compound; symmetry; system; method; remark; result; experimental value
AlB5P5N; P31m; -; PBEsol+D3; -; directionally averaged hole effective mass (harmonic mean) 0.384 m_e; -
NbRuAl2; I-4m2; -; GGA-PBEsol; -; average DOS within approximately ±0.4 eV of the Fermi level 0.528 states/eV per atom; -
CaMg2I6; C2/m; nanosheet, 1L; PBE+D3; -; conduction band minimum below the vacuum level 2.8 eV; -
HfZrSe4; C2/m; -; r²SCAN+rVV10; -; directionally averaged hole effective mass (harmonic mean) 0.320 m_e; -
Ni4GeSi3; R3; Pd_Ni (next to 1 Ge, 6 Ni and 6 Si), x_Pd = 25%; GGA-PBE; -; average DOS within approximately ±0.4 eV of the Fermi level 0.400 states/eV per atom; -
4H-SnS2; -; nanosheet, number of layers: 4; DFT-LDA; doubtful; conduction band minimum below the vacuum level 5.6 eV; SnS2 (P-3m1): electron affinity 4.16 eV (single crystal, 300 K, slight surface contamination, possible band bending, XPS and IPES)
(100)-oriented YSc2In3N6 surface; C2/m; thickness t = 13.9 Å; SevenNet-l3i5+D3(BJ) (machine-learned potential); -; surface energy per unit area 1.3 J/m2; -
(010)-oriented orthorhombic CsPbBr3 surface; -; thickness t = 4.5 Å; HSE; -; conduction band minimum below the vacuum level 2.2 eV; -
Sc4Fe3CoRh4; P2/m; -; DFT-LDA; -; "average DOS within approximately ±0.4 eV of the Fermi level 0.950 states/eV per atom; spin polarisation of the electronic states near the Fermi level -17.24 %; maximum spin magnetic moment on a single atom 2.231 Bohr magnetons"; -
Cd3ZnSe4; P3m1; In_Cd (site 1 of 3), site fraction 1/12; GGA-PBEsol; -; substitutional energy 0.8 eV; -
NbWO4; Cmmm; -; DFT-LDA; doubtful: it includes the strain energy of another functional's geometry; formation energy per atom -2.6 eV/atom; -
Hf3CN2; P6322; Se_N (site 1 of 2), x_Se = 8.33%; GGA-PBEsol; -; average DOS within approximately ±0.4 eV of the Fermi level 0.266 states/eV per atom; -
(11-20)-oriented Mg2Cd2HgS5 surface; R3m; thickness t = 6.1 Å; PET-MAD-S 1.6 (machine-learned potential); -; surface energy per unit area 0.5 J/m2; -
Ti4GaAl3; Cmmm; -; GGA-PBE; -; average DOS within approximately ±0.4 eV of the Fermi level 0.830 states/eV per atom; -
(11-20)-oriented In2Al5 surface; R-3m; thickness t = 6.2 Å; optB88-vdW; -; electron work function 4.0 eV; -
Ge3C; P-4m2; -; GGA-PBEsol; -; average DOS within approximately ±0.4 eV of the Fermi level 0.110 states/eV per atom; -
(101)-oriented RhPb2 surface; I4/mcm; thickness t = 8.8 Å; GGA-PBEsol; -; surface energy per unit area 0.7 J/m2; -
CdS; -; (11-20) film, about 8 Å thick, with Te for the outermost S; DFT-LDA; -; ionization potential (IP) 5.8 eV; -
YScAl2N4; Pmmm; -; DFT-LDA; -; average distance between Al and its 6 nearest neighbours 2.203 Å; -
Sb4S3Te3; -; Br substituting for Te (site 1 of 3) in a sheet, 1 in 6; PET-OMat-S (machine-learned potential); -; substitutional energy -0.6 eV; -
Hg5Se2Te3; R3m; -; PET-MAD-S 1.6 (machine-learned potential); -; bulk modulus B 41 GPa; -
HfAl2; Fd-3m; Au_Al, x_Au = 6.25%; r²SCAN; -; "lattice constant a 7.428 Å; average nearest-neighbor distance at the 6-coordinate dopant site 2.596 Å; per-atom volume change ΔV/V0 0.118 %"; -
Mg2ZnS3; Immm; -; GGA-PBE; -; "lattice constant a 3.670 Å; cell length b 5.192 Å; lattice constant c 10.99 Å"; -
Hf4N3; I4/mmm; neutral N vacancy (site 1 of 2), 35-atom cell; r²SCAN; -; average DOS within approximately ±0.4 eV of the Fermi level 0.424 states/eV per atom; -